Simulation summary

formula; symmetry; system; theory; result
TiNi2Al; Fm-3m; +1.6% biaxial strain in the (001) plane; LDA; "density of states within about 0.2 eV of the Fermi energy 0.854 states/eV per atom; ⟨v_F⟩ 2.858 10⁵ m/s; elastic strain energy 3.812 meV/atom; average in-plane stress (tensile positive) 3.294 GPa"
TaRh5; Cmmm; +0.5% biaxial strain in the (010) plane; GGA-PBEsol; "density of states within about 0.2 eV of the Fermi energy 0.808 states/eV per atom; elastic strain energy 0.993 meV/atom; average in-plane stress (tensile positive) 2.219 GPa"
Nb3B4; Immm, #71; biaxially strained by -1% in the (100) plane; r²SCAN; "density of states within about 0.2 eV of the Fermi energy 0.269 states/eV per atom; elastic strain energy 4.199 meV/atom; average in-plane stress (tensile positive) -6.535 GPa"
YTi2Al4; I4/mmm, #139; -; WC; density of states within about 0.2 eV of the Fermi energy 1.023 states/eV per atom